crystal; system; theory; remark; result
non-crystalline In-Ga oxide of metal composition In:Ga = 1:1; "O atom (bonded to 1 In and 2 Ga; 2.89 Å from the defect) at interstitial H (charge -1; as a hydroxyl; nearest metals In at 2.4 Å, Ga at 2.4 Å, Ga at 2.5 Å, Ga at 2.8 Å and Ga at 3.1 Å)"; r2SCAN; "such values missed their lab check; a learned potential made the glass; it may ionize in a larger cell; metals trap two of the electrons, and in HSE06 such forms are almost never as stable as charge +1"; "¹⁷O QCC (C_Q) 4.14 MHz; EFG asymmetry parameter η 0.83"
amorphous In-Ga-Zn oxide (In:Ga:Zn = 5:1:6); O atom (bonded to 1 In, 1 Ga and 1 Zn at 1.80 to 2.08 Å), defect-free, quenched sample 5; HSE06 on r2SCAN geometries; "such values missed their lab check; a learned potential made the glass"; ¹⁷O QCC (C_Q) 4.76 MHz
amorphous InGaZnO_x (In/Ga/Zn molar ratio 3/2/1); "O atom (bonded to 2 In and 1 Ga; 3.58 Å from the defect) at interstitial H (charge +1; as a hydroxyl; nearest metals In at 2.5 Å, Zn at 2.5 Å, Zn at 2.8 Å, In at 2.9 Å and In at 3.0 Å)"; r2SCAN; "such values missed their lab check; a learned potential made the glass"; "¹⁷O QCC (C_Q) 4.98 MHz; EFG asymmetry parameter η 0.72"
amorphous Ga2O3; "O atom (bonded to 3 Ga; 3.65 Å from the defect) at interstitial H (charge +1; as a hydroxyl; nearest metals Ga at 2.4 Å, Ga at 2.5 Å, Ga at 2.8 Å, Ga at 3.0 Å and Ga at 3.1 Å)"; HSE06 on r2SCAN geometries; "such values missed their lab check; a learned potential made the glass; includes a lasting rearrangement of the glass"; ¹⁷O QCC (C_Q) 5.20 MHz